DFT results

formula, space group, system, method, result
SnHfSr2O6, C2/m, 4 GPa, DFT-PBEsol, static dielectric constant 20
MgZnSe2, R3m, -, DFT (LDA), volume 23 Å³ per atom